Calculated properties

Formula; Symmetry; Case; Theory; Remark; Defect formation energy relative to the lowest-energy H site at the Al-rich limit where a native defect becomes spontaneous [eV]; Defect formation energy relative to the lowest-energy H site at the Ti-rich limit where a native defect becomes spontaneous [eV]; Formation energy relative to the most stable H site, at the midpoint of the chemical potential range [eV]
intermetallic Al3Ti; I4/mmm; H_i–Vac_Ti complex, TiAl3 prototype, Pearson symbol tI8; r2SCAN; not checked against measurements; 0.54; 2.53; 1.53